Simulation summary

inverse perovskite Ca$_{3}$PbO; PBE+D3(BJ); compression modulus: 54 GPa
ZrMoN$_{2}$ in P$\bar{3}$m1, -4.5% biaxial strain in the (0001) plane; PBE; lattice strain perpendicular to the (0001) planes: 2.244 %
AlGaN2 in P-6m2; LDA; mean atomic volume: 14.8 Å^3/atom
Ni$_{4}$HgGe in P$\bar{6}$m2; PET-OMat-S (machine-learned potential); mean atomic volume: 13.1 Å^3/atom